## coincidence interface of B20 CoSi(001) with bcc Ta(110), matched at 6:15 surface cells, rotated by 1°, Ta strained by 2.7% and -3.2%
r2SCAN meta-GGA results
remark: an idealized interface; the interface was relaxed in a higher electronic state
shortest Co–Ta interatomic distance across the interface: 2.35 Å
shortest Si–Ta interatomic distance across the interface: 2.47 Å